Interstitial Zn (Znᵢ) diffusion in TiSi₂ (Cmcm) (setting with a shortest and b longest) was studied in r2SCAN meta-GGA, where its local magnetic moment on Zn in the transition state equals 0 Bohr magnetons, its transition-state relaxation volume equals 24.3 Å³, its d_min(Zn-Si) at the TS equals 2.42 Å and its d_min(Zn-Ti) at the TS equals 2.70 Å.